DFT results

Pt3Cd [Pm-3m], (221) facet / r²SCAN / specific surface energy 1.51 J m-2
BaIn2F8 [C2/m], (021) facet / r²SCAN / specific surface energy 0.51 J m-2
Y5In2O2 [Imma], (121) facet / r²SCAN / specific surface energy 0.99 J m-2
Mo2Fe3Si [P63/mmc], (20-21) surface / r²SCAN / specific surface energy 2.83 J m-2
Hg12Cd11CrO24 [C2/m], (11-1) surface / r²SCAN / specific surface energy 0.60 J m-2
Nb3Ge2 [P63/mcm], (10-10) surface / r²SCAN / specific surface energy 1.97 J m-2
Nb6FeRh [Pm-3], (100) facet / r²SCAN / specific surface energy 2.60 J m-2
Hf3Ge [P42/n], (001) surface / r2SCAN+rVV10 / specific surface energy 2.22 J m-2
Zr3TiO8 [I-42m], (001) facet / r²SCAN / specific surface energy 1.29 J m-2
TiB [Pnma], (001) facet / r²SCAN / specific surface energy 3.05 J m-2
spinel Mg2GeO4, (310) facet / r²SCAN / specific surface energy 2.00 J m-2
C49 TiSi2 [Cmcm], (150) facet / r2SCAN+rVV10 / specific surface energy 1.99 J m-2
Ge5Se6 [C2/m], (100) surface / r²SCAN / specific surface energy 0.16 J m-2
Hf3TaAl2C2 [P3m1], (0001) facet / r²SCAN / specific surface energy 2.08 J m-2
C6N4 [P21/c], (11-1) facet / r2SCAN+rVV10 / specific surface energy 0.16 J m-2
Y3Pd4 [R-3], (14-50) surface / r²SCAN / specific surface energy 1.18 J m-2
YRhAg [Cmcm], (010) surface / r²SCAN / specific surface energy 1.33 J m-2
BeZnSi2P4 [I-4], (100) facet / r²SCAN / specific surface energy 1.12 J m-2
CaMgZn [Amm2], (111) surface / r²SCAN / specific surface energy 0.75 J m-2
TaAs [I41md], (105) facet / r²SCAN / specific surface energy 2.08 J m-2
La12Ga20O47Se [P1], (01-1) facet / r²SCAN / specific surface energy 1.15 J m-2
half-Heusler ScNiSb, (210) facet, nonmagnetic calculation / r²SCAN / specific surface energy 1.62 J m-2
NdFeRu [Imma], (101) facet / r2SCAN+rVV10 / specific surface energy 1.73 J m-2
Ca2Zn6Ge3 [P-62m], (10-10) facet / r²SCAN / specific surface energy 0.85 J m-2